{"formula": "baddeleyite-type HfO2", "case": "Lu_Hf-Zr_Hf associate, charge -1, atom: Lu with 7 O at 2.15 to 2.33 Å, part of the defect", "xc": "HSE06 ΔSCF on r2SCAN geometries", "remark": "such values missed their lab check, which had only other elements", "Lu 4d core-level shift with respect to Lu_Hf in the -1 charge state [eV]": 0.03}